DFT results

Formula	Space group	Case	Theory	Remark	Result
orthorhombic PtSi	Pnma	-1.5% biaxial strain in the (100) plane	PBEsol	-	min. optical phonon freq. at Γ (imag. as negative) 15.05 cm⁻¹
Co2NiIn3	C2/m	-	PBEsol	-	average DOS within approximately ±0.2 eV of the Fermi level 0.662 states/eV per atom; G_H 41.21 GPa; VRH Young's modulus 111.8 GPa; Poisson's ratio ν_H in the Hill approximation 0.356; longitudinal wave speed c_L in a polycrystal 4.410 km s⁻¹; transverse elastic wave velocity in the polycrystal 2.084 km s⁻¹
CuAl4InO8	R3m	at the lattice parameters of CuAl4GaO8	r²SCAN	-	min. optical phonon freq. at Γ (imag. as negative) 96.52 cm⁻¹
RbInSbH	P3m1	-	r2SCAN+D3(BJ)	doubtful	static k value 10.9